First-principles data

We ran HSE06 hybrid DFT on Cd3ZnS3Te in Pm, no. 6 (+1% biaxial strain in the (010) plane, other dimensions held) and found that its mean distance to the nearest neighbour is 2.504 Å, its shortest distance from S to its first shell of neighbours is 2.352 Å and its longest distance from S to its first shell of neighbours is 2.593 Å. We ran r2SCAN meta-GGA on the Ta-W compound TaW4 in R-3m, no. 166 (+2% biaxial strain in the (11-20) plane, other dimensions held) and found that its mean distance to the nearest neighbour is 2.770 Å, its shortest distance from Ta to its first shell of neighbours is 2.789 Å and its longest distance from Ta to its first shell of neighbours is 2.849 Å. When BN in Fmm2, no. 42 (+4.5% shear strain between [001] and [100]) is calculated with r²SCAN+rVV10, the mean distance to the nearest neighbour is 1.427 Å, the shortest distance from N to its first shell of neighbours is 1.427 Å and the longest distance from N to its first shell of neighbours is 1.461 Å. We ran r2SCAN meta-GGA on CrB-type VB in Cmcm, no. 63 (-2.4% uniaxial strain along [010], other dimensions held) and found that its mean distance to the nearest neighbour is 1.998 Å, its shortest distance from V to its first shell of neighbours is 2.216 Å and its longest distance from V to its first shell of neighbours is 2.259 Å. When Ga3Al2N2As3 in R3m (on the lattice of Ga3Al2N2P3) is calculated with r2SCAN meta-GGA, the mean distance to the nearest neighbour is 2.099 Å and the mean distance from the As site to its 4 nearest neighbours is 2.318 Å. When γ-TaNO (+2.4% biaxial strain in the (100) plane, other dimensions held) is calculated with r2SCAN meta-GGA, the mean distance to the nearest neighbour is 1.960 Å, the shortest distance from N to its first shell of neighbours is 1.907 Å and the longest distance from N to its first shell of neighbours is 2.310 Å. When Ba3AsCl3 in Pm-3m (on the lattice of Sr3AsCl3) is calculated with r2SCAN meta-GGA, the mean distance to the nearest neighbour is 3.045 Å and the mean distance from the Ba site to its 6 nearest neighbours is 3.045 Å. When Rb2AuCl (rubidium gold chloride) in Fm-3m, no. 225 (on the lattice of Cs2AuCl) is calculated with HSE06 hybrid DFT, the mean distance to the nearest neighbour is 3.720 Å and the mean distance from the Rb site to its 8 nearest neighbours is 3.720 Å. We ran r2SCAN meta-GGA on ScPO4 in Cmmm (on the lattice of ScSbO4) and found that its mean distance to the nearest neighbour is 1.882 Å and its mean distance from the P site to its 6 nearest neighbours is 1.882 Å. When H4SnP2F2 in C2/m (-3% biaxial strain in the (001) plane, other dimensions held) is calculated with r²SCAN+D3(BJ), the mean distance to the nearest neighbour is 1.584 Å, the shortest distance from H to its first shell of neighbours is 1.402 Å and the longest distance from H to its first shell of neighbours is 1.411 Å. We ran DFT (PBEsol) on AgHfNbO5 (silver hafnium niobium oxide) in C2/c, no. 15 (on the lattice of AgHfVO5) and found that its mean distance to the nearest neighbour is 1.919 Å and its mean distance from the Nb site to its 4 nearest neighbours is 1.831 Å. When SnGe3O4 in P1, no. 1 (+2.25% biaxial strain in the (001) plane, other dimensions held) is calculated with r²SCAN+rVV10, the mean distance to the nearest neighbour is 1.943 Å, the shortest distance from Ge to its first shell of neighbours is 1.901 Å and the longest distance from Ge to its first shell of neighbours is 1.960 Å.